Compound	System	Functional	Shortest bond from the adsorbed In to the surface's Ga [Å]	Shortest bond from the adsorbed In to the surface's P [Å]
clean GaP(110)	reaction InCl(g) → InCl* (adsorption of a growth species), 1.25 nm² cell	r2SCAN+rVV10	2.71	2.95